DFT results

crystal, space group, method, ΔE_f [eV atom⁻¹]
HgTiTeO6, Pna21, r2SCAN meta-GGA, -1.66
CsTa5Te10, Amm2, r²SCAN+rVV10, -0.49
Ti4Co7Si6, Im-3m, r2SCAN meta-GGA, -0.66
NbS2I2, C2/m, r²SCAN+D4, -0.78
LiP3, I2_12_12_1, r²SCAN+rVV10, -0.23
Ba5Ho8Mn4O21, I4/m, r²SCAN+U, -3.32
CoTeS, Pca2_1, r2SCAN meta-GGA, -0.24
Li53N18H, P3m1, HSE06 hybrid DFT, -0.38
BaIr4Al4, I4/mmm, r²SCAN+rVV10, -0.87
LiScHf4Zr15O39, P1, r2SCAN meta-GGA, -3.66
ZnIr2S4, Pnma, r2SCAN meta-GGA, -0.53
Ag13Zn2, P-1, r2SCAN meta-GGA, 0.03
In8W7Se15S7, P3, r2SCAN meta-GGA, -0.70
CsUV3O11, P-1, r2SCAN meta-GGA, -2.73
TlYTeSe, P6_3mc, r²SCAN+rVV10, -1.41
Ni6IrCu, Cmmm, r2SCAN meta-GGA, 0.02
Tl2Cd31Be7S40, P1, r²SCANh, -0.84
Fe2Ga3, P-3m1, r2SCAN meta-GGA, -0.10
NaLi4CuSb2, R3m, r2SCAN meta-GGA, -0.56
Sr2Si5N8, Pmn2_1, r2SCAN meta-GGA, -1.39
Li2CdTiTe4, I-42m, r²SCAN+rVV10, -0.77
Ag2Si3O7, Cmc21, r2SCAN meta-GGA, -2.27
Ba8Au9Bi9, P63mc, r2SCAN meta-GGA, -0.82
MgUHf22O24N16, Pm, r²SCANh, -2.94
BeAl4As4Te, Imm2, r2SCAN meta-GGA, -0.58
magnesium zirconate (MgZrO3), R3c, r2SCAN meta-GGA, -3.39
Mo8Si15As, P4mm, r2SCAN meta-GGA, -0.42
Ag8Mg15AuGa7TiS32, P1, r²SCANh, -1.14
Ti16Ge5N12, P-6m2, r2SCAN meta-GGA, -1.56
CrVO2F6, Cm, r²SCAN+rVV10, -2.64
LaZr35, P6/mmm, r2SCAN meta-GGA, 0.03
FeVSi2O6, P2_1/c, r²SCAN+U, -2.62